{"formula": "Sc2SnF8", "sg": "#129", "xc": "r²SCAN+rVV10", "formation energy from the elements [eV atom⁻¹]": -3.75}
{"formula": "Y2RuGa3", "sg": "#166", "xc": "r²SCAN", "formation energy from the elements [eV atom⁻¹]": -0.64}
{"formula": "marcasite FeTe2", "sg": "Pnnm", "xc": "GGA-PBE", "formation energy from the elements [eV atom⁻¹]": -0.17, "observed": "formation enthalpy = -17.2 kcal/mol (298 K)"}
{"formula": "ZrS2I2", "sg": "#12", "xc": "rev-vdW-DF2", "formation energy from the elements [eV atom⁻¹]": -1.00}
{"formula": "AgNiF3", "sg": "#31", "xc": "r²SCAN+U", "formation energy from the elements [eV atom⁻¹]": -1.81}
{"formula": "Be3B12C2", "sg": "R3m", "xc": "r²SCAN", "formation energy from the elements [eV atom⁻¹]": 0.04}
{"formula": "SrMnO3", "sg": "#186", "xc": "r²SCAN+U", "formation energy from the elements [eV atom⁻¹]": -2.50}
{"formula": "CeB4", "sg": "#127", "xc": "GGA-PBE", "formation energy from the elements [eV atom⁻¹]": -0.63}
{"formula": "BaSrBe4As4", "sg": "#65", "xc": "r²SCAN", "formation energy from the elements [eV atom⁻¹]": -0.76}
{"formula": "YNbO4", "sg": "#13", "xc": "GGA-PBEsol", "formation energy from the elements [eV atom⁻¹]": -3.25}
{"formula": "K2Fe4O7", "sg": "#162", "xc": "r²SCAN+U", "formation energy from the elements [eV atom⁻¹]": -1.77}
{"formula": "Cs2Na3ScTe4", "sg": "#21", "xc": "r²SCAN+rVV10", "formation energy from the elements [eV atom⁻¹]": -1.28}
{"formula": "CaCo3O6", "sg": "#8", "xc": "r²SCAN", "formation energy from the elements [eV atom⁻¹]": -1.73}
{"formula": "BaP3", "sg": "#12", "xc": "r²SCAN", "formation energy from the elements [eV atom⁻¹]": -0.84}
{"formula": "Co2Ga2Ge", "sg": "#164", "xc": "r²SCAN", "formation energy from the elements [eV atom⁻¹]": -0.15}
{"formula": "Fe2PtBr8", "sg": "#12", "xc": "r²SCAN+U+rVV10", "formation energy from the elements [eV atom⁻¹]": -0.48}